DFT results

compound & system & theory & remark & manganese character of the conduction band edge [%] & energy of the minority-spin conduction band edge relative to the majority-spin edge [eV] \\
\hline
Mn-doped In$_2$O$_3$ (Ia-3, 9.5×10²⁰ cm⁻³, 3.12% of In sites substituted) & neutral dopant in a periodic supercell, site coordinated by 6 O, undoped r2SCAN lattice parameters, site symmetry 2, without SOC & TASK on r²SCAN geometries & not checked against measurements; another form is close in energy, and other methods may prefer it & 0.5 & 0.020 \\